Fe_Ni in cubic CdNi4Sc (F-43m, #216) (1/16 substitution) was studied in SOGGA, where its substitution energy equals 0.60 eV. Neutral Va_Y in tetragonal BaF5Y (P4/mmm, #123) (vs. pure elements, 28 atoms/cell) was studied in SOGGA (remark: doubtful: it includes the strain energy of another functional's geometry), where its formation energy equals 18.66 eV. Within r²SCAN+SOC, Bi_Sb in orthorhombic ordered In0.5Ga0.5As0.5Sb0.5 (P2221, #17) (1/8 substitution) (remark: doubtful: it includes the strain energy of another functional's geometry) is found to have a substitution energy of 0.54 eV. Within r2SCAN, P_O (site 2 of 3) in monoclinic O5Ru2 (C2/c, #15) (1/20 substitution) is found to have a density of states within about 0.4 eV of the Fermi level of 0.609 states/eV per atom. NbMo2Al12 (Cm) was studied in SevenNet-l3i5 (machine-learned potential), where its bulk modulus equals 106 GPa. Within HSEsol, neutral Va_Pd in half-Heusler BiHoPd (24-atom supercell) is found to have a density of states within about 0.4 eV of the Fermi level of 0.587 states/eV per atom, a spin polarisation near the Fermi level of -66.94 %, a net spin moment of the cell of 30.6 μB and a largest spin moment on one atom of 4.041 μB. Within PET-OMAD-S (machine-learned potential), monoclinic LuNaSSe (P2/m, #10) is found to have an energy of mixing from NaLuSe2 and NaLuS2 in the R-3m structure of 5.271 meV/atom. Within vdW-DF3-opt2, rhombohedral ordered Ga1.5Al0.5NP (R3m, #160) (remark: doubtful: it includes the strain energy of another functional's geometry) is found to have a formation energy of -0.33 eV/atom.